Computed values

Calculations on the (101) surface of tetragonal Nb2Co [I4/mcm, no. 140] (3.8 Å thick) with HISS+SOC yield a calculated E_gap of 0.0 eV.